compound, case, method, "local moment μ(TiO) (within atomic spheres, t = 79.26 fs) [Bohr magnetons]", "local moment μ(TiO) (within atomic spheres, t = 100.94 fs) [Bohr magnetons]", "local moment μ(TiO) (within atomic spheres, t = 126.43 fs) [Bohr magnetons]"
initially clean TiN(100) with 8.4 O atoms added per nm², "recoil ejection of TiO from the surface, 16.47 eV outward normal kick, whole TiO moiety with shared ligands, anchored by 1 Ti-N, 3 Ti-O and 1 O-Ti bonds, Ti 0.25 Å below the highest atom, 0.71 nm² cell, 0 K, 1 trajectory", r2SCAN molecular dynamics, 1.05, 1.06, 1.11